First-principles data

compound & symmetry & case & functional & remark & result \\
\hline
Ti$_2$SrPbO$_6$ & #121 & same cell size and shape as PbSrSn$_2$O$_6$ & DFT-PBE & - & average nearest-neighbor distance ⟨d$_{NN}$⟩ 2.212 Å; average distance from the Ti site to its 6 nearest neighbors 2.054 Å \\
TaNbP2 & Imm2 & Imm2 order with 50% unlike pairs & DFT (LDA) & - & average volume per atom 15.3 Å^3/atom \\
Sn$_3$SiGe$_2$ & #44 & (001) plane strained biaxially by +2% & DFT-PBEsol & doubtful & average DOS within approximately ±0.2 eV of the Fermi level 0.104 states/eV per atom \\
C & R-3m & +2.4% biaxial strain in the (0001) plane & rev-vdW-DF2 & - & ε$_{zz}$ (z normal to the (0001) plane) 0.629 % \\